First-principles data

r²SCAN ΔSCF predicts that a F-for-O substitution adjacent to a H interstitial in ZrSiO4 (space group #141) (charge 0, atom: Si with 1 H at 1.45 Å, 3 O at 1.64 to 1.65 Å and 1 F at 2.12 Å, 1.5 Å from the defect) (remark: such values missed their lab check; the frozen core may make Si's shifts 10 to 20% too large) has a binding-energy shift of the Si 2p photoemission peak from its position in the defect-free material of -0.47 eV, an initial-state Si 2p binding-energy shift with respect to the pristine crystal of -0.31 eV and a final-state contribution to the Si 2p core-level shift relative to the perfect crystal of -0.16 eV.
r2SCAN predicts that an O atom (neighbours Zn at 1.96 Å (which has 5 O), In at 2.11 Å (6 O), In at 2.13 Å (3 O); 3.06 Å from the defect) at an O vacancy with one H 3.6 Å away (charge -1; as H on metal; the missing O was bonded to 3 In and 1 Zn; the metals nearest to the vacant site are In at 1.7 Å, In at 2.0 Å, In at 2.3 Å, In at 3.5 Å and In at 3.9 Å) in amorphous In-Ga-Zn-O (In:Ga:Zn = 10:1:1) (remark: not checked against measurements; a learned potential made the glass; it may ionize in a larger cell; metals trap two of the electrons, and in HSE06 such forms are almost never as stable as charge +1; without the cell's charged background, about 0.2 eV higher per unit of positive charge; with the core hole its sign may differ) has an initial-state oxygen 1s core-electron binding energy minus its mean value in the film without defects of -0.08 eV and an O 1s binding energy shift without final-state effects, relative to the same atom in the absence of the defect of -0.25 eV.
HSE06 gives a substitutional Mg impurity adjacent to a substitutional O impurity in C (space group #227) (charge +2, spin 1, about C3v symmetry, nucleus: C with 3 C at 1.48 to 1.49 Å and 1 Mg at 1.87 Å, with the most spin, mean of 3 alike) a ¹³C hyperfine A-tensor eigenvalue closest to zero of 5.48 MHz, a ¹³C hyperfine tensor eigenvalue with the second-largest absolute value of 6.02 MHz, a ¹³C hyperfine tensor eigenvalue with the largest absolute value of 80.3 MHz and a core spin-polarisation contribution to the ¹³C Fermi contact term of -29.3 MHz.
r2SCAN gives an O atom (bonded to 3 In; 3.69 Å from the defect) at an O vacancy holding one H (charge -1; as H on metal; the missing O was bonded to 2 In and 2 Zn; nearest metals Zn at 1.7 Å, In at 1.9 Å, Zn at 2.2 Å, In at 2.4 Å and Zn at 3.3 Å) in amorphous In-Ga-Zn oxide (In:Ga:Zn = 3:1:1) (remark: such values missed their lab check; a learned potential made the glass; it may ionize in a larger cell; metals trap two of the electrons, and in HSE06 such forms are almost never as stable as charge +1) a ¹⁷O quadrupolar coupling constant C_Q of 5.06 MHz and an EFG asymmetry parameter η of 0.15.
PBEsol on r²SCAN geometries predicts that an extra Ge atom in amorphous silicon oxycarbide with 9% C and no H (mean over cells' lowest sites) (remark: not checked against measurements; the glass is a bond-switching model; a charge between them is left out, as it didn't stay on the guest) has a (2+/0) level relative to the valence band maximum of 1.77 eV.
RPBE gives the Si dangling bond with one back bond each to Ge, O and Si near the SiO2/Si0.5Ge0.5(001) interface (Si0.5Ge0.5 strained to Si) (0.7 Å into the Si0.5Ge0.5 from interface 2, total charge 0, reaction: Si-H + H′2 → Si-H′ + HH′) (remark: one path at one site in one model; the products have a lower arrangement; the same calculation in HSE06 missed its lab check) a final-state energy minus the summed energies of the separate neutral passivated site and gas-phase H2 molecule of 1.10 eV.
ωB97M-V/C-PCM//B3LYP-D4 predicts that Si(GeH3)3-GeH3 Si-Ge bond oxidation by peracetic acid (PAA) with HF in water, cluster model of SiGe (+3 explicit H2O, [preassociated etchant] = 1 M, one-step oxidation) (remark: this method missed its lab check; ωB97M-V's barriers for Ge and SiGe are far above those from measured etch rates) has a largest free energy barrier at 25 °C measured from the reactants or any preceding minimum of 129.3 kJ/mol and a log10 k (Eyring, per bond, k in s⁻¹, 25 °C, 1 M preassociated etchant) of -9.9.
r²SCAN+rVV10//rev-vdW-DF2 predicts that the surface reaction SiH2Cl2* → SiH2Cl* + Cl* over Si-terminated NbSi2(10-12) with a preadsorbed Cl density of 9.1 per nm² (in-plane cell area 1.53 nm²) (remark: the same calculation in rev-vdW-DF2 missed its lab check on clean surfaces' barriers; the surface itself rearranges; the layer rearranges into a lower form than its reference; an adsorbed state may be short-lived; it may split as it lands; the layer has a lower arrangement that the search missed; counts from the reactant's rearranged layer; the top may be too high, as its layer is in a higher form than the reactant's; the search may have missed a lower arrangement of the layer; may include a further rebuilding of the surface; only an estimate, as no saddle converged) has a forward activation barrier from the adsorbed reactant of 1.97 eV.
harmonic transition-state theory on r²SCAN+rVV10//rev-vdW-DF2 predicts that the reaction Ni(Me-amd)2* → Ni(Me-amd)* + Me-amd* on Al/Ni-terminated NiAl(110) precovered with 12.2 Al per nm² (1.64 nm² cell, Me-amd: N,N'-dimethylacetamidinate) (remark: the same calculation in rev-vdW-DF2 missed its lab check on clean surfaces' barriers; the barrier may be far too high, as the top wasn't joined to the reactant; no saddle, as the path falls straight to the products; may be too fast, as any rise to the separated fragments isn't counted; further bonds break past the saddle) has a log10 of the reactive uptake coefficient per gas-surface collision at T = 300 °C of 0.0.
HSE06 gives a missing Se atom in cubic ZnSe (total magnetic moment 1 μB for q = +1 and 0 μB for q = 0) (remark: one charge is never the lowest (negative U); one vibration describes it poorly; from an extrapolated curve; such values missed their lab check) an electron–phonon coupling strength (Huang–Rhys factor) in charge state +1, from the geometry of charge state 0 of 150.
rev-vdW-DF2//r²SCAN+rVV10 predicts that the reaction AlCH3(g) → AlCH3* (adsorption of a growth species) on H-covered AlN(0001) surface (θ_H = 0.75 ML, cell area 1.00 nm²) (remark: not checked against measurements) has an adsorption energy E_ads (negative if bound) of -2.98 eV.
r²SCAN+rVV10 gives a Cu adatom on Re(0001) (remark: this method missed its lab check on metal adatoms) an adatom binding energy relative to the free atom (negative = bound) of -3.758 eV.
PBEsol + Kubo-Greenwood gives nitrogen atoms inserted at random interstitial positions in AlIr (space group #221) (6.1 per 100 host lattice sites, initially placed at the site picked by a machine-learned interatomic potential, static ions, orientationally averaged) (remark: not checked against measurements; spin-orbit coupling, which is left out, would probably raise it; the interstitials may not be on their most stable site; another site could change it twofold or more; many interstitials left their starting site) a ρ_res of 118 micro-ohm cm and a residual electrical resistivity normalized by defect concentration of 19 μΩ cm per % of sites.
transition-state theory on r²SCAN+rVV10 gives the reaction O-H* + Ta(NMe2)5 → O-Ta(NMe2)4* + HNMe2 (first ligand exchange) on hydroxylated β-Ga2O3(010), with 5.8 terminal OH and 5.8 bridging OH per nm² (1.37 nm² cell) (remark: this method missed its lab check on barriers) a log10(k/s⁻¹) from the adsorbed state at 100 °C of 8.2, a log10(k/s⁻¹) from the adsorbed state at 200 °C of 9.0, a log10(k/s⁻¹) from the adsorbed state at 300 °C of 9.5 and a log10(k/s⁻¹) from the adsorbed state at 400 °C of 9.8.
r2SCAN predicts that Cl on O's site in amorphous In-Ga-Zn oxide (In:Ga:Zn = 5:1:6) (remark: a learned potential made the glass; not checked against measurements; a lower hop is often missed; one hop doesn't show how mobile it is; the sites that gave a value needn't be typical) has a spread (standard deviation) across sites of the lowest one-hop diffusion barrier of Cl, charge +1 of 0.80 eV.
transition-state theory on HSE06-D3(BJ)//r²SCAN+rVV10 predicts that the reaction AsH3(g) + CH3* → AsH2* + CH4(g) (exchange with a surface group; the molecule's H atom bonds to the surface group's C atom, and the rest of the molecule stays on the surface) at a surface Ga atom on otherwise bare GaP(001)-(2×4) with surface heterodimers (next to an H-covered P atom, in-plane cell area 2.36 nm²) (remark: not checked against measurements; the barrier may be largely the molecule's release from another site) has a log₁₀ of the rate of crossing the barrier from the gas, per free site, in s⁻¹, at p = 1 Torr and T = 400 °C of -5.9, a log₁₀ of the rate of crossing the barrier from the gas, per free site, in s⁻¹, at p = 1 Torr and T = 550 °C of -4.4, a log₁₀ of the rate of crossing the barrier from the gas, per free site, in s⁻¹, at p = 1 Torr and T = 700 °C of -3.4, a log10(k/s⁻¹) from the adsorbed state at 400 °C of -0.8, a log10(k/s⁻¹) from the adsorbed state at 550 °C of 1.4 and a log10(k/s⁻¹) from the adsorbed state at 700 °C of 3.0.
TASK predicts that La_Al point defect close to the interface of amorphous Al2O3 on amorphous InGa3Zn2O8 (0.4 Å from interface 1 in a-InGa3Zn2O8, coordinated by 5 O) (remark: one site in one model; includes a wider rearrangement of the stack; involves a charge at which the stack's own anions bond to each other; not converged with the cell's size) has an effective Hubbard correlation energy U of the defect at charge +1 of -1.46 eV.
rev-vdW-DF2 predicts that the surface reaction Mo(C6H6)2* → Mo(cyclo[CCHCHCHCHCH])(C6H6)* + H* on Mo(110) with a preadsorbed CO coverage of 9.1 per nm² (in-plane cell area 1.75 nm²) (remark: the barrier may be too low, as DFT didn't follow the whole path; DFT didn't follow the whole path) has a breaking C-H bond distance at the TS of 2.32 Å, an imaginary frequency of the transition state (magnitude, rigid slab) of 395 cm^-1, a net adsorbate charge at the transition state from Bader analysis of 0.18 e and a zero-point energy correction to the forward activation energy of -0.16 eV.
transition-state theory on RPBE with rev-vdW-DF2's prefactor gives one Sb adatom on a θ-TaN(0001) slab whose next N layer is wholly NH (remark: the same calculation in r2SCAN+rVV10 missed its lab check on barriers; it may desorb before it hops; an idealized termination) a hopping rate per path in the easiest direction at 25 °C of 1.4e+06 s⁻¹, a hopping rate per path in the easiest direction at 100 °C of 2.5e+07 s⁻¹, a hopping rate per path in the easiest direction at 250 °C of 6.2e+08 s⁻¹ and a hopping rate per path in the easiest direction at 400 °C of 3.7e+09 s⁻¹.
r²SCAN on r²SCAN+rVV10 geometries gives an unsupported 6-cation-layer Hf0.5Zr0.5O2 (101) slab cleaved from the tetragonal P42/nmc phase (indexed on a 3.6 × 3.6 × 5.2 Å cell, Hf and Zr in alternate planes, bare, doped with 1 Ta for Hf and 1 N for O per 45 Å² cell, dopants in the outermost cation layer) (remark: the same calculation in r2SCAN+rVV10 missed its lab check; the doped film is only metastable; the doped film is only metastable with the dopants in the middle) a Ta segregation energy relative to the central layer of the film, negative for favorable segregation of -0.433 eV per Ta.
r²SCAN+rVV10//rev-vdW-DF2 predicts that the reaction Ru(Me-amd)2(CO)2* → Ru(Me-amd)(CO)2* + Me-amd* on Ru(10-15) precovered with 10.6 B per nm² (1.69 nm² cell, Me-amd: N,N'-dimethylacetamidinate) (remark: the same calculation in rev-vdW-DF2 missed its lab check on clean surfaces' barriers; the surface itself rearranges; the search may have missed a lower arrangement of the layer; only an estimate, as no saddle converged) has a transition-state energy referenced to the vapour-phase reactant of -3.50 eV.
DD-r²SCAN predicts that As on Si's site next to Pt on Si's site in diamond cubic Si (space group Fd-3m) (in its lowest form at each charge) has a P_min (q = +1, EF at VBM), lowest principal value of the elastic dipole tensor Pij (P > 0 for expansion) of -5.9 eV, a middle eigenvalue of the elastic dipole tensor, charge state +1, EF at the valence band maximum (positive for lattice expansion) of -5.9 eV and a maximum eigenvalue of the elastic dipole tensor Pij for q = +1 and EF = E_VBM (positive = expansive) of 12.1 eV.
HSE06 + transition-state theory with r²SCAN prefactors predicts that interstitial hydrogen in amorphous gallium zinc oxide (Ga:Zn = 2:1) (mean over samples) (remark: a learned potential made the glass; the activation energy is too high, to judge by measurements) has a log10 diffusion coefficient (cm²/s) of the defect with charge +1 at T = 100 °C of -17.5.
r2SCAN gives an O atom (bonded to 3 In at 2.11 to 2.19 Å) (the higher in coupling of 2 such) in non-crystalline In2O3 (melt-quench model no. 7, without defects) (remark: such values missed their lab check; a learned potential made the glass) a ¹⁷O quadrupolar coupling constant C_Q of 4.69 MHz and an EFG asymmetry parameter η of 0.25.
DD-r²SCAN gives an As-for-O substitution in wurtzite ZnO (total magnetic moment 0 μB for q = +3 and 1 μB for q = +2) (remark: it has rearranged away from the named sites; the same atoms are lower as another defect; a lower electronic state was found; one charge is never the lowest (negative U); one vibration describes it poorly; from an extrapolated curve; such values missed their lab check) an electron–phonon coupling strength (Huang–Rhys factor) in charge state +2, from the geometry of charge state +3 of 83.
r²SCAN+rVV10 on rev-vdW-DF2 geometries gives an ordered monolayer of the thiol C8H18S (R-SH → RS* + H*, R = octyl, H* on a surface anion) on bare MgO(100) surface (grafting density 3.25 molecules/nm², 2 per simulation cell) (remark: this kind of calculation missed its lab check; such changes were mostly too negative; protons moved, so the layer isn't quite the equation's product) a work function change upon coating (vacuum level shift, no band bending) of 0.92 eV.
ωB97M-V with measured sublimation enthalpies gives the reaction WCl5(g) + 5/2 chd(g) → W(s) + 5/2 C6H6(g) + 5 HCl(g) (chd: 1,3-cyclohexadiene) (remark: this method missed its lab check) a reaction enthalpy at 298 K of -0.87 eV.
r²SCAN with a full core hole predicts that an O atom (neighbours Zn at 1.95 Å (which has 4 O), Zn at 1.96 Å (4 O), Ga at 1.98 Å (5 O), Zn at 2.09 Å (5 O)) in amorphous In-Ga-Zn-O (In:Ga:Zn = 2:1:3) (quenched, defect-free, sample ID 7, 1 eV broadening applied, energy calibrant: measured ZnO peak) (remark: such values missed their lab check; a learned potential made the glass) has an O K-edge onset energy (σ = 0.25 Mb) of 531.83 eV, an E_centroid (O K-edge XAS, 528–548 eV) of 538.79 eV, an O K-edge XAS peak position (1st of 6 peaks) of 533.3 eV, an O K-edge absorption peak energy (2nd of 6 peaks) of 535.1 eV, an energy of the 3rd of 6 absorption maxima at the oxygen K edge of 536.5 eV and an O K-edge XANES peak energy (peak 4 of 6) of 538.5 eV.
ωB97M-V/SMD//B3LYP-D4 gives the initial intermediate of the aqueous cleavage of the Zr-O bond in ZrF3-OZr(OH)3, a cluster model for ZrO2, by H2O2 with its O-O bond intact (3 further explicit waters, etchant at 1 mol/L, a path on which the metal first binds the new group; at this point: with the bond whole and a new group other than water on the metal) a Zr-O Wiberg bond order (bond to the leaving group) of 0.47.
RPBE//rev-vdW-DF2 predicts that the reaction CoH(PF3)4* → CoH(PF3)3* + PF3* on the Co/Si termination of CoSi(100) precovered by PF3 at 2.6 per nm² (in-plane cell area 1.56 nm²) (remark: any barrier to entering the layer is left out; an earlier saddle may be higher) has a transition-state energy referenced to the vapour-phase reactant of 1.27 eV.
r²SCAN+rVV10//rev-vdW-DF2 predicts that Rh(CH2CHCH2)(CH2CHCH) adsorbed on Rh(100) (remark: the same calculation in rev-vdW-DF2 missed its lab check) has a formation energy E_f with respect to solid rhodium and gaseous CH4 and H2 of 4.56 eV.
r²SCAN on HSE06 geometries gives an Al-for-Zr substitution adjacent to a missing O atom in baddeleyite (ZrO2) (charge +2, spin 1/2, on the O site with 3 Zr at a mean 2.09 Å, about C1 symmetry, nucleus: Al with 5 O at 1.85 to 1.91 Å, part of the defect, 1.86 Å from the atom with the most spin) a quadrupole coupling constant CQ(²⁷Al) of 5.22 MHz and a Voronoi atomic spin population ρ of -0.010 electrons.